Computed values

Task: estimate the a relaxation time of 10 fs in r²SCAN with spin-orbit coupling result for tetragonal CuHoPF (P4/nmm, #129) (temperature: 300, doping: 20).
Answer: power factor S²σ at optimal hole doping at 300 K for a relaxation time of 10 fs 8.6 μW/(cm K²)